- W3Re2C4 [P63/mmc], (0001) surface: the study of adsorption in HSE06+D4 (starting from r2SCAN's structures) adsorption energy of H by HSE06+D4 -0.71 eV, adsorption energy of Cl by HSE06+D4 -2.24 eV, adsorption energy of H less that of Cl by HSE06+D4 1.53 eV
- Tb4MgNi(110) surface [F-43m, no. 216], no spin: r2SCAN meta-GGA work function 3.27 eV